compound & space group & case & theory & remark & result \\
\hline
Cd$_4$Zn$_3$S$_5$Te$_2$ & R3m & +1% (0001) biaxial strain, out-of-plane dimension fixed & r²SCAN & - & lowest optical phonon at the zone centre (negative if imaginary) 18.96 cm⁻¹ \\
Sr$_3$Be$_3$SbAs$_2$H$_3$ & R3 & - & PBEsol & - & mean electronic relative permittivity 9.356; long-wavelength refractive index (mean over directions) 3.059 \\
BaYCuSe3 & Cmcm & -3% biaxial strain in the (001) plane & DD-r2SCANH+SOC & - & calculated band gap 1.87 eV \\
LaAuGa$_2$ & R-3m & +3% (0001) biaxial strain, out-of-plane dimension fixed & WC & - & density of states within about 0.2 eV of the Fermi level 0.478 states/eV per atom; mean Fermi velocity 5.498 10⁵ m/s \\
W$_2$CoIr$_3$ & R-3m & - & HSE06 & not the ground state & lowest optical phonon at the zone centre (negative if imaginary) -94.39 cm⁻¹ \\
MgZn$_5$S$_6$ & P3m1 & - & r²SCAN & - & density 3.745 g/cm³; mean distance to the nearest neighbour 2.343 Å; lattice constant a 3.837 Å; lattice constant c 18.90 Å; mean distance from the S site to its 4 nearest neighbours 2.354 Å \\
YGaAl$_2$ & P4/mmm & - & MACE-MPA-0 (machine-learned potential) & - & elastic constant C44 60.91 GPa; Poisson's ratio (Hill average) 0.190; longitudinal speed of sound in a polycrystal 5.518 km/s; transverse speed of sound in a polycrystal 3.415 km/s; elastic Debye temperature 417.6 K \\
Lu$_2$BrClI$_4$ & Pm & - & r2SCAN+D3(BJ) & - & volume 35.8 Å³/atom \\